{"formula": "Zr5LaN8", "sg": "P2_1/m", "case": "rich: N", "xc": "r²SCAN", "surface formation energy of the most favourable termination of the easiest face at the N-rich extreme [J m⁻²]": 0.95}
{"formula": "Mo3TaN6", "sg": "P6_3/mcm", "case": "rich: N", "xc": "r²SCAN", "surface formation energy of the most favourable termination of the easiest face at the N-rich extreme [J m⁻²]": 1.94, "work function of the most stable termination of the lowest-energy surface in the N-rich limit [eV]": 4.81}
{"formula": "Zr8B5AsN4", "sg": "P6_3/mmc", "case": "rich: N", "xc": "r²SCAN", "surface formation energy of the most favourable termination of the easiest face at the N-rich extreme [J m⁻²]": 1.65, "work function of the most stable termination of the lowest-energy surface in the N-rich limit [eV]": 5.51}
{"formula": "MoW2N3", "sg": "P4/mmm", "case": "rich: N", "xc": "r²SCAN", "surface formation energy of the most favourable termination of the easiest face at the N-rich extreme [J m⁻²]": 1.84, "work function of the most stable termination of the lowest-energy surface in the N-rich limit [eV]": 3.48}
{"formula": "Re5WNb2N12", "sg": "Cm", "xc": "r²SCAN", "surface formation energy of the most favourable termination of the easiest face at the N-rich extreme [J m⁻²]": 1.56, "work function of the most stable termination of the lowest-energy surface in the N-rich limit [eV]": 6.10}